First-principles data

Mg2Zn3CdSe4Te2 (P1) was studied in MACE-MPA-0+D3(BJ) (machine-learned potential), where its cell volume per atom equals 26.7 Å^3/atom.
normal spinel CuGa2O4 was studied in SOGGA, where its cell volume per atom equals 10.3 Å^3/atom.